Calculated properties

formula  symmetry  system  method  remark  formation energy [eV per atom]
NiAgCu₄  Pm  -  PBE  -  0.1
K₂TaNbO₆  P4/mmm  -  RPBE  -  -2.6
MgSn₅O₆  P4mm  -  rev-vdW-DF2  -  -1.6
Sc₂Ni₂SnTe  R3m  -  PBE  doubtful: it includes the strain energy of another functional's geometry  -0.8
PbSb2O6-type CaSb2O6  P-31m  -  r2SCAN  -  -2.1
Ge₂C  Fd-3m  -  PET-OMAD-S (machine-learned potential)  -  0.8
ZrSSe  -  ultrathin sheet  PBE  -  -1.5
NbAg  Cmmm  -  PBEsol  -  0.2